Q: What does r2SCAN meta-GGA give for a Zn atom (bonded to 4 O; 3.49 Å from the defect) at an O vacancy holding two H (charge +2; as one H on metal and a hydroxyl; the missing O was bonded to 2 In, 1 Ga and 1 Zn; nearest metals Ga at 1.9 Å, In at 2.2 Å, In at 2.6 Å, Zn at 2.6 Å and Zn at 3.5 Å) in low-density non-crystalline InGaZnO4 (mass density 4.75 g/cm³) (remark: not checked against measurements; a learned potential made the glass; without the cell's charged background, about 0.2 eV higher per unit of positive charge; with the core hole its sign may differ)?
A: The initial-state Zn 1s core-level shift (CLS) from the mean Zn binding energy in the defect-free film is 0.47 eV and the initial-state Zn 1s core-level shift (CLS) from the same atom's binding energy in the pristine structure is 0.10 eV.